compound, space group, method, hole mass (harmonic mean over directions) [m_e]
orthorhombic HgInGaS₄, Aem2, DFT (PBEsol), 0.715